Calculated properties

compound, space group, case, theory, remark, "κ_L (300 K, massless defect, IFC perturbation only) [W/m-K]"
4H-SiC, P63mc, "interstitial Li, 4H polytype, charge +1, no free-carrier scattering, 1e20 defects/cm³, averaged over directions", r2SCAN + T-matrix and Boltzmann transport, this method missed its lab check on dopants that give free carriers; the defect's scattering is probably a little low, 357